Computed values

[r²SCAN] MgCdIn4O8 (F-43m): mean electron effective mass = 0.24 electron masses
[r²SCAN] indium aluminum oxide InAlO₃ (R3c): mean electron effective mass = 0.31 electron masses
[LDA (VWN)] 3R-MoS2 (R3m), sheet, 5 layers: mean electron effective mass = 0.70 electron masses
[r²SCAN] Y4CaCdSe8 (F-43m): mean electron effective mass = 0.32 electron masses
[RPBE] NaLi₂Ga₃S₃Se₃ (P31m): mean electron effective mass = 0.42 electron masses
[GGA-PBEsol] yttrium scandium tantalum oxide YScTa₂O₈ (P2) (remark: doubtful): mean electron effective mass = 1.74 electron masses
[r2SCAN+D3(BJ)] zinc scandium gallium oxide ZnScGaO₄ (Imma): mean electron effective mass = 0.31 electron masses
[rev-vdW-DF2] W₂Se₃Te (Pmn2₁), 2D slab, 1-layer slab (remark: doubtful): mean electron effective mass = 0.49 electron masses
[GGA-PBEsol] HfSnSiGeO₈ (Cmm2): mean electron effective mass = 0.33 electron masses
[GGA-PBEsol] barium hafnium zirconium sulfide Ba₄Hf₃ZrS₁₂ (P1̄): mean electron effective mass = 0.27 electron masses
[r²SCAN] PbSiCS (R3m), 2D slab, 1-layer slab (remark: doubtful: the differences between the cells may be largely numerical noise or rounding): mean electron effective mass = 0.23 electron masses
[GGA-PBEsol] Mg3Zn2HgO6 (C2): mean electron effective mass = 0.21 electron masses